DFT results

Within PBEsol, orthorhombic KAs (Cmcm) (remark: doubtful) is found to have an average Fermi velocity of 5.376 10⁵ m/s. tetragonal AgZn3 (I4/mmm) (lattice fixed to that of PdZn3) was studied in r²SCAN+SOC (remark: doubtful), where its average Fermi velocity equals 12.15 10⁵ m/s. Within LAK, vulcanite CuTe (Pmmn) is found to have an average Fermi velocity of 7.890 10⁵ m/s. tetragonal MgPd2Ga (P4/mmm) was studied in HSE12s (remark: doubtful), where its average Fermi velocity equals 9.097 10⁵ m/s. tetragonal Zr2AgAl (P4/mmm) (+1.5% strain along the [110] axis, no transverse cell relaxation) was studied in PBEsol, where its average Fermi velocity equals 3.587 10⁵ m/s, its E(ε) − E(0) equals 2.045 meV atom⁻¹ and its axial stress under uniaxial loading (tensile positive) equals 2.368 GPa. hexagonal GaAg3 (P-6m2) (lattice fixed to that of AuAg3) was studied in LDA (remark: doubtful), where its average Fermi velocity equals 11.54 10⁵ m/s. Within revTPSS, Y2RuZn (P4/mmm) (remark: doubtful) is found to have an average Fermi velocity of 4.655 10⁵ m/s. Within mBEEF, VTaNbIr (F-43m) (remark: doubtful) is found to have an average Fermi velocity of 2.752 10⁵ m/s. Within HSE06, tetragonal ZnPtPd2 (P4/mmm) (remark: doubtful) is found to have an average Fermi velocity of 4.720 10⁵ m/s. Within PBEsol, Ni2AuAl (P4/mmm) (on the lattice of Ni2AuGa) is found to have an average Fermi velocity of 2.704 10⁵ m/s and a maximum local spin moment of 0.000 μB. tetragonal Sc2AuIn (P4/mmm) was studied in LDA (remark: doubtful), where its average Fermi velocity equals 3.204 10⁵ m/s. orthorhombic AgSn (Cmcm) was studied in r2SCAN (remark: doubtful), where its average Fermi velocity equals 10.25 10⁵ m/s. Within r2SCAN, Ag2SiSn (P4/mmm) (on the lattice of Ag2GaSn) (remark: doubtful) is found to have an average Fermi velocity of 11.19 10⁵ m/s. Within r2SCAN, HfRu2Ti (P4/mmm) (remark: doubtful) is found to have an average Fermi velocity of 7.048 10⁵ m/s. MgPd2Al (Fm-3m) was studied in r²SCAN-L (remark: doubtful), where its average Fermi velocity equals 9.100 10⁵ m/s. L12 Pt3Ag was studied in HSEsol, where its average Fermi velocity equals 5.689 10⁵ m/s.